At the PBEsol level, Ni (Fm$\bar{3}$m) (in shear on (111) along [1-10], other stresses relaxed) shows a distance between the Ni-Ni neighbours that the load stretches most (at 0% shear strain) of 2.450 Å, a distance between the Ni-Ni neighbours that the load stretches most (at 1.4% shear strain) of 2.463 Å, a distance between the Ni-Ni neighbours that the load stretches most (at 3.5% shear strain) of 2.485 Å, a distance between the Ni-Ni neighbours that the load stretches most (at 7% shear strain) of 2.526 Å, a distance between the Ni-Ni neighbours that the load stretches most (at 10.5% shear strain) of 2.574 Å and a distance between the Ni-Ni neighbours that the load stretches most (at 12.2% shear strain) of 2.601 Å.